[DFT (r2SCAN)] orthorhombic LaFeSe₃ (Pnma, No. 62), antiferromagnetic order between adjacent (001) planes: average DOS within approximately ±0.4 eV of the Fermi level = 0.370 states/eV per atom, maximum local spin moment = 3.596 Bohr magnetons, energy relative to the ferromagnetically initialized state = -130.3 meV per Fe atom
[HISS] PuAl3 (R-3m), +3.6% uniaxial strain along [11-20] (remark: not the ground state): average DOS within approximately ±0.4 eV of the Fermi level = 0.281 states/eV per atom, spin polarization near the Fermi level = -9.50 %, maximum local spin moment = 4.766 Bohr magnetons
[hybrid DFT (HSE06)] tetragonal RuIn₂ (P4/mmm, No. 123): average DOS within approximately ±0.4 eV of the Fermi level = 0.341 states/eV per atom, arithmetic mean of the Voigt and Reuss shear moduli = 63.29 GPa, VRH Young's modulus = 161.3 GPa, isotropic Poisson ratio (VRH) = 0.275, longitudinal wave velocity of the polycrystalline aggregate = 4.822 km/s, aggregate shear-wave velocity VS = 2.688 km/s
[DFT (r2SCAN)] monoclinic Hf₄ZrTi₃O₄ (Cm, No. 8), +1.6% equibiaxial strain in (010), other strain components zero: average DOS within approximately ±0.4 eV of the Fermi level = 0.324 states/eV per atom, average in-plane stress (tensile positive) = 6.718 GPa
[hybrid DFT (HSE06)] orthorhombic Co₆GaAl₅ (Cmmm, No. 65), +0.5% biaxial strain parallel to (001): average DOS within approximately ±0.4 eV of the Fermi level = 0.266 states/eV per atom, strain-induced change in total energy = 0.695 meV per atom, average in-plane stress (tensile positive) = 2.027 GPa
[DFT (PBEsol)] PbSi6C3Ge4 (Imm2): average DOS within approximately ±0.4 eV of the Fermi level = 0.248 states/eV per atom
[DFT (PBEsol)] Ti4Mn3Fe (I4/mmm), I4/mmm order with 50% unlike pairs: average DOS within approximately ±0.4 eV of the Fermi level = 1.057 states/eV per atom, energy relative to the P4/mmm ordering = -0.475 meV per atom
[DFT (PBEsol)] La2SbSe (Fd-3m), +1.2% biaxial strain in the (001) plane: average DOS within approximately ±0.4 eV of the Fermi level = 0.461 states/eV per atom, strain-induced change in total energy = 4.529 meV per atom, average in-plane stress (tensile positive) = 1.962 GPa
[DFT (PBEsol)] hexagonal Sc₃TiO₂ (P6₃/mmc, No. 194), at p = 6 GPa: average DOS within approximately ±0.4 eV of the Fermi level = 0.667 states/eV per atom
[DFT (PBEsol)] orthorhombic Pd₁₀CdGaAs₂ (Pmmm, No. 47): average DOS within approximately ±0.4 eV of the Fermi level = 0.335 states/eV per atom
[hybrid DFT (HSE06)] tetragonal CoNiAgAl₃ (I4/mmm, No. 139), ordered I4/mmm structure with 100% unlike-atom pairs: average DOS within approximately ±0.4 eV of the Fermi level = 0.395 states/eV per atom
[rev-vdW-DF2] monoclinic Nb₂SnReSe₈ (Cm, No. 8), uniaxial strain ∥ [010]: +2.25% (remark: doubtful: the average over energy may be far from the value at the Fermi level itself, and can even change the other way): average DOS within approximately ±0.4 eV of the Fermi level = 0.440 states/eV per atom